First-principles data

With r²SCAN+U+rVV10, we obtain for ScNiRbCl₆ (#149) an electron mass (in the ab plane) of 17 m_e and an electron mass (along c) of 48 m_e.
With r²SCAN+rVV10, we obtain for C₁₇H₁₈O (#2) an electron mass (at 5° from [01−1]) of 3.6 m_e, an electron mass (at 13° from the normal to the bc plane) of 9.0 m_e and an electron mass (at 14° from [1−1−1]) of 16 m_e.